CdI2-type MgBr$_2$; r²SCAN+D3(BJ) (remark: doubtful: it includes the strain energy of another functional's geometry); formation energy from the elements -1.91 eV per atom [experiment: formation enthalpy = -524.3 kJ/mol (hexagonal, 298 K)]
TiSnSi2O8 (P3); DFT (PBEsol); formation energy from the elements -2.43 eV per atom
IrPtGeSi (Pmn2$_1$); MACE-MPA-0 (machine-learned potential); formation energy from the elements -0.56 eV per atom
Ge$_5$Si$_7$ (R3); DFT (PBE) (remark: doubtful: it includes the strain energy of another functional's geometry); formation energy from the elements 0.04 eV per atom